α-cristobalite SiO2(101) terminated by 4.9 non-geminal single silanol groups per nm², reaction O-WCl4* + AlEt3 → O-WEtCl3* + AlEt2Cl (ligand swap with a co-reactant; following O-H* + WCl5 → O-WCl4* + HCl; the grafted W is bonded to one O and one OH of the surface), 1.63 nm² cell; r2SCAN+rVV10; W-C distance at the transition state (a bond that the reaction forms) 2.20 Å; Al-Cl distance at the transition state (a bond that the reaction forms) 2.20 Å; C-Al distance at the transition state (a bond that the reaction breaks) 2.60 Å; W-Cl distance at the transition state (a bond that the reaction breaks) 2.62 Å; lower bound on the transition state's imaginary frequency 56 cm-1